Calculated properties

Within harmonic transition-state theory on rev-vdW-DF2, Co(CH2CHCH2)(CO)3* → Co(CH2CHCH2)(CO)2* + CO* on the (100) face of CoSi, Co/Si-terminated, with 2.6 CH2CHCH2 nm⁻² preadsorbed (slab cell with a surface area of 1.56 nm²) (remark: this method missed its lab check on clean surfaces' barriers; the barrier may be too high, as the path starts above the reactants' lowest state; any barrier to entering the layer is left out; may be too fast, as any rise to the separated fragments isn't counted) is found to have a log10 of the reactive sticking coefficient at 300 °C, neglecting site blocking by the layer of -1.4. substitutional I at a lattice site 3.4 Å below the ferromagnetic Ni(100) surface was studied in rev-vdW-DF2 (remark: this method missed its lab check on pure metals), where its E_sub (I from HI(g) − ½ H2(g), Ni to FM bulk Ni) equals 2.05 eV and its energy of segregation from the corresponding site 5.2 Å deep to this site (negative if favorable) equals 0.01 eV. a Ga dangling bond back-bonded to three N atoms near the interface of SiO2 on the polar faces of Al0.25Ga0.75N (0.6 Å into the Al0.25Ga0.75N from interface 1, the metal face, (0001), of Al0.25Ga0.75N against SiO2, total charge 0, reaction: among the atoms of Ga-H + H′2, a step that breaks Ga-H and H-H and forms Ga-O and H-H) was studied in HISS (remark: one path at one site in one model; a more direct path may be much lower; the H2 is bound to the site; not checked against measurements), where its energy of the transition state with respect to a lone neutral passivated site and a free H2 molecule equals 0.43 eV. Within PBEsol ΔSCF on r2SCAN+rVV10 geometries, a surface Hf atom (bonded to 7 O, and to N of the adsorbate; 1.9 Å below the adsorbate-free surface's top heavy atom) beside reacted W(NtBu)2(NMe2)2 (turned into C12H31N4OW (with OH from the slab, on Hf and O)) on hydroxylated monoclinic HfO2(-111), with 2.3 terminal OH and 2.3 bridging OH per nm² (coverage 0.57 per nm²) (remark: its lab check passed, but had no case like this; other products may be lower; less sure for a transition metal in a compound) is found to have a Hf 4f7/2 CLS relative to the substrate component of 0.12 eV. Within PBEsol, the band of the bend of OH bonded to Ga (the higher in wavenumber of 2 such; one mode per cell) at the reacting site before the step O-H* + Si(OEt)4 → O-Si(OEt)3* + EtOH on amorphous InGaZnO4 surface model (OH coverage = 6.9 nm⁻²) (1.2 nm² per periodic cell) (remark: such values missed their lab check in r2SCAN+rVV10; one small patch, and a learned potential made the glass) is found to have a ν̃_harm of 1018 cm⁻¹. Within HSE06 on r2SCAN geometries, an O atom (bonded to 3 In and 1 Ga; 2.54 Å from the defect) at an O vacancy with one H 2.6 Å away (charge -1; as H on metal; the missing O was bonded to 3 In; the metals nearest to the vacant site are In at 1.7 Å, In at 1.8 Å, In at 2.3 Å, In at 3.1 Å and Ga at 3.4 Å) in amorphous phase of In-Ga-Zn-O with 2:1:1 cation stoichiometry (remark: such values missed their lab check; a learned potential made the glass; it may ionize in a larger cell; metals trap two of the electrons, and in HSE06 such forms are almost never as stable as charge +1) is found to have a ¹⁷O quadrupolar coupling constant C_Q of 2.13 MHz. OH adsorbed on Mo(110) precovered with 7.1 CO per nm² (1.12 nm² cell) was studied in optB88-vdW//rev-vdW-DF2 (remark: the same calculation in rev-vdW-DF2 missed its lab check on clean surfaces), where its formation energy ΔEf with respect to gaseous H2O and H2 equals -1.54 eV and its adsorption energy relative to that on the clean surface (positive = destabilized) equals -0.08 eV. Within B3LYP-D4/C-PCM, the intermediate in the aqueous cleavage of the Si-O bond of Si(CH3)2(OH)-OSiH3 (a cluster model of a low-k organosilicate) by HF2⁻ with NH4⁺ (3 further explicit waters, etchant at 1 mol/L, its parts already together, associative path; at this point: adduct) is found to have a Si–O distance to the leaving group of 1.821 angstrom, a new Si–F bond length of 1.855 angstrom and an angle between the newly bound group and the leaving group at the reaction center of 170 degrees. Within r2SCAN, interstitial helium diffusion in hexagonal tungsten monocarbide in P-6m2 (at the energy maximum along the 3D migration pathway, 1 C and 2 W around He, host C pushed off regular sites) is found to have a shortest helium-carbon distance of 1.70 angstrom, a shortest helium-tungsten distance of 1.80 angstrom, a distance from He to the nearest ideal C lattice site (vacant) of 0.81 angstrom and a He jump distance of 1.06 angstrom. acid-mediated (H3O⁺) hydrolytic scission of the Si–O bond in aqueous SiF3-OSn(OH)3 (a molecular model of tin silicate) (3 extra explicit H2O, [etchant] = 1 M, associative pathway) was studied in LC-ωPBE-D3(BJ)/SMD//B3LYP-D4 (remark: this method missed its lab check; the change with temperature is unreliable; a structure keeps a stray imaginary mode; the metal has fewer neighbors than in many solids, so may react far more easily than its film; the metal may hold too few waters; forms with a further bridge, which can be much lower, were left out), where its log10 of the per-bond transition state theory rate in s⁻¹ at 80 °C in 1 M etchant equals 7.2 and its log10 of the per-bond transition state theory rate in s⁻¹ at 160 °C in 1 M etchant equals 7.8. the aqueous oxidation of the Si-Si bond of SiHF2-SiH3 (a cluster model of silicon) by H2O2 with NH3 (3 further explicit waters, etchant at 1 mol/L, its parts already together, multistep oxidation) was studied in ωB97M-V/SMD//B3LYP-D4 (remark: this method missed its lab check), where its reactant-complex free energy at 25 °C, referenced to the free reactants equals 23.2 kJ mol⁻¹, its relative Gibbs energy of TS1 (Si-O bond forming and H transfer, 25 °C, separated reactants taken as zero) equals 27.8 kJ mol⁻¹, its free energy ΔG of the reaction intermediate referenced to infinitely separated reactants (adduct, 25 °C) equals -14.6 kJ mol⁻¹, its TS2 free energy relative to the sum of the isolated reactants (Si-O forms as Si-Si and O-O break with H transfer, T = 25 °C) equals 17.7 kJ mol⁻¹ and its free energy of the product complex with respect to the isolated reactants at 25 °C equals -568.4 kJ mol⁻¹. An O atom (bonded to 1 In and 2 Ga; 2.49 Å from the defect) at interstitial H (charge -1; as a hydroxyl; nearest metals Ga at 2.5 Å, Ga at 2.6 Å, In at 2.7 Å, In at 3.2 Å and Ga at 3.2 Å) in amorphous In-Ga mixed oxide with a molar In-to-Ga ratio of 1:2 was studied in HSE06 on r2SCAN geometries (remark: such values missed their lab check; a learned potential made the glass; metals trap two of the electrons, and in HSE06 such forms are almost never as stable as charge +1), where its ¹⁷O quadrupolar coupling constant C_Q equals 5.29 MHz. gaseous hfac (name: the neutral radical of the hexafluoroacetylacetonato ligand) was studied in G0W0@ωB97X-D3(BJ)//ωB97X-D3(BJ) (remark: not checked against measurements), where its negative of the energy of occupied level 19 relative to vacuum, counted from the highest, degenerate levels grouped equals 21.6 eV, its negative of the energy of occupied level 20 relative to vacuum, counted from the highest, degenerate levels grouped equals 22.6 eV, its negative of the energy of occupied level 21 relative to vacuum, counted from the highest, degenerate levels grouped equals 24.5 eV, its negative of the energy of occupied level 22 relative to vacuum, counted from the highest, degenerate levels grouped equals 25.3 eV, its negative of the energy of occupied level 23 relative to vacuum, counted from the highest, degenerate levels grouped equals 26.3 eV and its negative of the energy of occupied level 24 relative to vacuum, counted from the highest, degenerate levels grouped equals 26.9 eV. The band of the Hf-O stretch of OH bonded to Hf (one mode per cell) at the reacting site after the step (O)2HfCl2* + H2O → (O)2HfCl(OH)* + HCl (earlier: HfCl4 binds at O-H and loses Cl as HCl, then the grafted group loses Cl as HCl to another O-H) on amorphous SiO2 with 4.1 OH per nm² (1.5 nm² cell) was studied in rev-vdW-DF2 (remark: not checked against measurements; one small patch, and a learned potential made the glass; the product may have lower forms; less sure, as it couples to atoms that were held), where its IR intensity per cell with the field normal to the surface equals 100 km/mol. A Zn atom (with a share of the trapped electrons; neighbours O at 1.97, 2.06 and 2.17 Å; nearest metal Zn at 2.51 Å; 3.75 Å from the defect) at interstitial H (charge -1; as a hydroxyl; nearest metals Zn at 2.3 Å, Zn at 2.3 Å, Zn at 2.6 Å, Zn at 2.7 Å and In at 2.8 Å) in amorphous phase of In-Ga-Zn-O with 1:3:6 cation stoichiometry was studied in HSE06 ΔSCF on r2SCAN geometries (remark: not checked against measurements; a learned potential made the glass; metals trap two of the electrons, and in HSE06 such forms are almost never as stable as charge +1; without the cell's charged background, about 0.2 eV higher per unit of positive charge), where its zinc 2p core-level binding energy minus its mean value in the film without defects equals 0.26 eV. Within LAK on r2SCAN geometries, an O atom (neighbours Ga at 1.80 Å (which has 3 O), Ga at 1.91 Å (5 O), Ga at 1.95 Å (5 O); 3.27 Å from the defect) at an O vacancy holding one H (charge 0; as H on metal; the missing O was bonded to 2 Ga and 1 Zn; nearest metals Ga at 1.6 Å, Ga at 1.9 Å, Zn at 2.3 Å, Ga at 3.0 Å and Ga at 3.3 Å) in amorphous Ga-Zn oxide (Ga:Zn = 5:1) (remark: a learned potential made the glass; this form is never the stable one in HSE06) is found to have a local s spin magnetization inside the PAW sphere of 0.005 electrons and a spin-up minus spin-down p occupancy of the atom's PAW sphere of 0.051 electrons.